Al1 As2 In2 Sb1 (space group I4̄m2), at 3 GPa by PET-MAD-S 1.6 (machine-learned potential) => volume 27.0 Å³ per atom
C3 Ge1 Nb1 Si2 Sn1 (space group Cm) by r²SCAN => mean distance from the Nb site to its 4 nearest neighbours 2.291 Å
B4N3As (space group P3m1), +2.4% biaxial strain in the (0001) plane by PBEsol => resistivity from phonons at 300 K (in the basal plane) 44.89 μΩ cm, resistivity from phonons at 300 K (along c) 138.0 μΩ cm, electrons' mean free path at 300 K 4.487 nm
Cr1 Mg1 Ti2 (space group P4/mmm), on the lattice of MgTi2Mo by HISS => lowest optical phonon at the zone centre (negative if imaginary) 123.9 cm⁻¹